1. Ru(0001) with 1 ML of H in fcc sites, C atom (in C9H24NO3Si, which has no bond to the surface; bonded to 2 H, N and C) of reacted (3-aminopropyl)triethoxysilane (turned into C9H24NO3Si (with H from the slab, with no bond to the surface)), coverage 0.63 per nm²: r²SCAN on r²SCAN+rVV10 geometries (remark: other products may be lower; the hole is probably overscreened in this small cell) C Bader charge (core-hole state, incl. hole charge) -0.77 e, ΔN_Bader of the adsorbate (core-hole state minus ground state, overestimates charge transfer) 0.35
2. dried a-SiO2 with strained, exposed Si atoms and 1.4 free OH groups per nm², C atom (bonded to 3 H and Si; one of 3 alike) of intact adsorbed SiHMe3, coverage 0.69 per nm²: r²SCAN on r²SCAN+rVV10 geometries (remark: one small patch, and a learned potential made the glass; the surface is metastable, as it has a lower form; at best metastable, as a reacted form is lower) net Bader charge of the carbon atom in the ground state -0.79 e, C Bader charge (core-hole state, incl. hole charge) -1.40 e, ΔN_Bader of the adsorbate (core-hole state minus ground state, overestimates charge transfer) 0.08, full span of initial-state C 1s XPS shifts within the set of like atoms (highest − lowest) 0.37 eV